Compound; Symmetry; System; Method; Remark; Result
ordered Cd0.25Zn0.75O; P-4m2; -; r2SCAN; -; volume 12.9 Å³ per atom
ZrAl2ZnN4; Pm; -; r2SCAN; -; mean electron effective mass 0.36 electron masses
Sr2GaP2O8F2; P21/c; -; r2SCAN; -; volume 12.8 Å³ per atom
Sn3Rh5; Cmmm; -; PBEsol; -; elastic Debye temperature 359.3 K
In2NaBr3; Immm; -; r2SCAN; -; formation energy -1.16 eV per atom
Cd3Hg2Se3Te2; Cm; cell parameters taken from Hg2Zn3Se3Te2; HSE06; -; "mean distance to the nearest neighbour 2.592 Å; mean distance from the Cd site to its 4 nearest neighbours 2.623 Å"
GaBP2; R3m; cell parameters taken from GaBAs2; PBEsol; -; bulk modulus 58 GPa
tin disulfide; P21/c; -; HSE06+D3; -; volume 29.4 Å³ per atom
PbFeHf2; Cmcm; -; PBEsol; -; "density of states within about 0.2 eV of the Fermi level 0.654 states/eV per atom; spin polarisation near the Fermi level -7.33 %; largest spin moment on one atom 0.940 μB"
ZnNiMn2C; P4/mmm; -; vdW-DF2; -; net magnetic moment 0.84 μB per atom
GaN4; C2/m; -; PET-OMat-S (machine-learned potential); -; bulk modulus 101 GPa
Ga4TeSeS2; -; sheet, +1.5% uniaxial strain along a shortest lattice vector; PBEsol; -; "lattice constant a 3.811 Å; lattice constant b 6.433 Å; mean distance to the nearest neighbour 2.410 Å; height between the outermost atoms 5.017 Å; shortest distance from Te to its first shell of neighbours 2.618 Å; longest distance from Te to its first shell of neighbours 2.629 Å"
Cu2Ni7; P-62m; -; EAM (force field); -; volume 11.4 Å³ per atom
ZnCd3SeTe3; P3m1; -; LDA; doubtful: the gap is so narrow that the bands may be inverted; mean electron effective mass 0.05 electron masses
CuRhMg2O6; R3; uniaxial strain ε = +3% along [11-20]; r2SCAN; doubtful: the average over energy may be far from the value at the Fermi level itself, and can even change the other way; density of states within about 0.2 eV of the Fermi level 0.568 states/eV per atom
Ag3Ta5; Cmm2; -; vdW-DF2; -; density of states within about 0.2 eV of the Fermi level 0.883 states/eV per atom